Simulation summary

| formula | symmetry | theory | bulk modulus [GPa] |
|---|---|---|---|
| D019 Ti₃Ga | P6₃/mmc | r2SCAN | 118 |
| NaV2O4 | C2/c | r2SCAN+U | 83 |
| Pd7SnSb2 | I4/mmm | r2SCAN | 144 |
| Na3SrTa4O12 | Amm2 | r2SCAN | 147 |
| rhombohedral Sr₄IrO₆ | R-3c | r2SCAN | 106 |
| rhombohedral In₆Al₇ | R-3m | r2SCAN | 57 |
| tetragonal Ba₂Zn₃Ge₅ | P-4m2 | r2SCAN | 58 |
| orthorhombic CaTaO₂N | Pmc2₁ | r2SCAN+rVV10 | 178 |